First-principles data

According to DD-RSH-CAM, Mg5SSe4 [Immm] (at 4 GPa) has a calculated smallest valence-to-conduction band gap at the same k-point of 3.181 eV.
At the PBE0-1/3 level, trigonal Cu3O2Rb [P-3m1, No. 164] shows a calculated smallest valence-to-conduction band gap at the same k-point of 4.243 eV.